DFT results

* Si₃C₅ [No. 156]: TPSS (remark: doubtful: it includes the strain energy of another functional's geometry) enthalpy of mixing ΔH_mix with respect to pure P63/mmc carbon and P63/mmc silicon 136.5 meV atom⁻¹